Computed values

At the DFT-r2SCAN level, In4Au2Nd (Pnma, orthorhombic) shows a Bader volume averaged over Nd sites of 21.7 Å3, a Bader volume averaged over Au sites of 26.1 Å3 and a Bader volume averaged over In sites of 21.8 Å3.
At the DFT-r2SCAN level, ordered Zr1.5Ti0.5Zn (P4/mmm, tetragonal) shows a Bader volume averaged over Zr sites of 19.1 Å3, a Bader volume averaged over Ti sites of 16.9 Å3 and a Bader volume averaged over Zn sites of 20.6 Å3.
According to DFT-r2SCAN, IrMnCeSi2 (I-4m2, tetragonal) has a Bader volume averaged over Ce sites of 19.2 Å3, a Bader volume averaged over Mn sites of 12.0 Å3, a Bader volume averaged over Ir sites of 22.7 Å3 and a Bader volume averaged over Si sites of 15.7 Å3.
At the DFT-r2SCAN level, Zn2Ba3Si2 (C2/m, monoclinic) shows a Bader volume averaged over Ba sites of 30.4 Å3, a Bader volume averaged over Zn sites of 26.8 Å3 and a Bader volume averaged over Si sites of 34.6 Å3.
According to DFT-r2SCAN, Sn4In4Ba3 (Immm, orthorhombic) has a Bader volume averaged over Ba sites of 30.1 Å3, a Bader volume averaged over In sites of 29.9 Å3 and a Bader volume averaged over Sn sites of 38.0 Å3.
According to r2SCAN+rVV10, Sr4SbNTe (Cmcm, orthorhombic) has a Bader volume averaged over Sr sites of 20.5 Å3, a Bader volume averaged over Sb sites of 59.6 Å3, a Bader volume averaged over N sites of 20.1 Å3 and a Bader volume averaged over Te sites of 54.9 Å3.
According to DFT-r2SCAN, NH4CsF2 (Pnma) has a Bader volume averaged over Cs sites of 36.3 Å3, a Bader volume averaged over N sites of 17.4 Å3, a Bader volume averaged over H sites of 2.3 Å3 and a Bader volume averaged over F sites of 17.8 Å3.
According to DFT-r2SCAN, Sr3CaAu6Sn4 (R-3m) has a Bader volume averaged over Sr sites of 18.7 Å3, a Bader volume averaged over Ca sites of 12.4 Å3, a Bader volume averaged over Au sites of 28.6 Å3 and a Bader volume averaged over Sn sites of 26.2 Å3.
At the r2SCAN+rVV10 level, Bi2Ga2In5 (Cmce, orthorhombic) shows a Bader volume averaged over In sites of 24.8 Å3, a Bader volume averaged over Ga sites of 20.9 Å3 and a Bader volume averaged over Bi sites of 34.0 Å3.
At the DFT-r2SCAN level, Ba2MgGa3Sn4 (P-4m2) shows a Bader volume averaged over Ba sites of 29.1 Å3, a Bader volume averaged over Mg sites of 8.8 Å3, a Bader volume averaged over Ga sites of 23.3 Å3 and a Bader volume averaged over Sn sites of 35.4 Å3.
At the DFT-r2SCAN level, Cs3RbZn2Ge2 (Pm) shows a Bader volume averaged over Cs sites of 41.2 Å3, a Bader volume averaged over Rb sites of 32.3 Å3, a Bader volume averaged over Zn sites of 28.0 Å3 and a Bader volume averaged over Ge sites of 45.0 Å3.
According to DFT-r2SCAN, InAu4La2Ge3 (P-4m2, tetragonal) has a Bader volume averaged over La sites of 22.7 Å3, a Bader volume averaged over Au sites of 24.2 Å3, a Bader volume averaged over In sites of 19.9 Å3 and a Bader volume averaged over Ge sites of 18.5 Å3.